Computed values

An H atom (neighbours In at 2.02 Å (which has 5 O), Ga at 2.13 Å (5 O); nearest O at 2.24 and 2.34 Å) with the most spin in its sphere at interstitial H (charge 0; as H on metal; nearest metals In at 2.0 Å, Ga at 2.1 Å, Ga at 2.7 Å, Ga at 2.7 Å and In at 2.8 Å) in amorphous phase of InGaZnO4 (3 K/ps quench) was studied in LAK on r2SCAN geometries (remark: a learned potential made the glass; the structure isn't a minimum in HSE06; this form is never the stable one in HSE06), where its spin-up minus spin-down s-electron count in the atomic PAW sphere equals 0.281 electrons.